We ran DFT-PBEsol on the (010) surface plane of double perovskite calcium magnesium tungstate (slab thickness = 5.6 Å) and found that its ionization potential is 5.10 eV.

When the Sr_La defect in tetragonal LaCo4B4 (space group No. 86) (1 of 4 replaced) is calculated with hybrid DFT (HSE06), the density of states within about 0.4 eV of the Fermi level is 0.276 states/eV per atom.